amorphous InGaZnO4 of low density (4.75 g/cm³), H atom (neighbours Zn at 1.78 Å (which has 3 O), In at 1.97 Å (5 O), Zn at 1.97 Å (3 O); nearest O at 2.72 and 2.74 Å) at an O vacancy holding one H (charge +1; as H on metal; the missing O was bonded to 1 In and 3 Zn; nearest metals Zn at 1.9 Å, In at 1.9 Å, Zn at 2.0 Å, Zn at 3.1 Å and Zn at 3.2 Å)
functional: HSE06 on r²SCAN geometries
remark: such values missed their lab check, which had only other elements; a learned potential made the glass
²H C_Q: -0.040 MHz
quadrupolar asymmetry parameter ηQ: 0.80

a-In–Ga–Zn–O with cation ratio In:Ga:Zn = 3:1:2, H atom (neighbours In at 1.78 Å (which has 5 O), Ga at 2.16 Å (4 O); nearest O at 2.35 and 2.54 Å) at interstitial H (charge -1; as H on metal; nearest metals In at 1.8 Å, Ga at 2.2 Å, Zn at 2.3 Å, In at 3.1 Å and In at 3.3 Å)
functional: DFT (r2SCAN)
remark: such values missed their lab check, which had only other elements; a learned potential made the glass; usually not the lowest form at this charge
²H C_Q: 0.061 MHz
quadrupolar asymmetry parameter ηQ: 0.12

a-In–Ga–Zn–O with cation ratio In:Ga:Zn = 2:1:1, H atom (neighbours In at 1.83 Å (which has 5 O), In at 2.18 Å (5 O), In at 2.44 Å (5 O); nearest O at 2.65 and 2.69 Å) at an O vacancy holding one H (charge +1; as H on metal; the missing O was bonded to 3 In and 1 Zn; nearest metals In at 1.9 Å, In at 2.2 Å, In at 2.3 Å, Ga at 3.5 Å and Zn at 3.5 Å)
functional: HSE06 on r²SCAN geometries
remark: such values missed their lab check, which had only other elements; a learned potential made the glass; includes a lasting rearrangement of the glass
²H C_Q: 0.034 MHz
quadrupolar asymmetry parameter ηQ: 0.59

a-In–Ga–Zn–O with cation ratio In:Ga:Zn = 2:1:2, H atom (neighbours In at 1.75 Å (which has 4 O); nearest O at 2.89 and 2.96 Å) at an O vacancy holding one H (charge +1; as H on metal; the missing O was bonded to 2 In and 2 Zn; nearest metals In at 2.1 Å, In at 2.3 Å, Zn at 2.5 Å, Zn at 3.1 Å and In at 3.7 Å)
functional: HSE06 on r²SCAN geometries
remark: such values missed their lab check, which had only other elements; a learned potential made the glass
²H C_Q: 0.058 MHz
quadrupolar asymmetry parameter ηQ: 0.06

a-In–Ga–Zn–O with cation ratio In:Ga:Zn = 5:1:6, H atom (neighbours In at 2.13 Å (which has 5 O), In at 2.17 Å (4 O), In at 2.17 Å (5 O); nearest O at 2.55 and 2.56 Å) at interstitial H (charge -1; as H on metal; nearest metals In at 2.1 Å, In at 2.2 Å, In at 2.2 Å, In at 2.9 Å and Zn at 2.9 Å)
functional: LAK on r²SCAN geometries
remark: such values missed their lab check, which had only other elements; a learned potential made the glass; usually not the lowest form at this charge
²H C_Q: -0.015 MHz
quadrupolar asymmetry parameter ηQ: 0.25